## cubic In2O3, Si_In-O_i associate, charge 0, spin 1/2, on the In site with 6 O at a mean 2.19 Å, about C1 symmetry, nucleus: In with 6 O at 2.09 to 2.29 Å, 2.25 Å from the atom with the most spin
DD-PBE0 on HSE06 geometries results
remark: this charge is never the stable one
quadrupole coupling eQVzz/h of ¹¹⁵In: -164 MHz
net spin on the atom (in its Voronoi cell): -0.006 electrons

## monoclinic indium gallium zinc oxide (InGaZnO4) [P2/m, monoclinic], Cr_Ga, Ga and Zn ordered in rows, charge +2, spin 1/2, about Cs symmetry, nucleus: In with 6 O at 2.13 to 2.27 Å, 3.61 Å from the atom with the most spin, mean of 2 alike
DD-PBE0 on HSE06 geometries results
remark: the sign means little, as η is near 1
quadrupole coupling eQVzz/h of ¹¹⁵In: 159 MHz